Simulation summary

## AgInSbS4 in Imma, substitutional Br impurity at the S site (Br(S)) (next to 1 Ag, 1 In and 2 Sb), 1/16 substitution
LDA results
substitution energy: -0.8 eV

## Cu3AsS4 in P-43m, substitutional Be impurity at the Cu site (Be(Cu)), 1/12 substitution
PBEsol results
substitution energy: -1.2 eV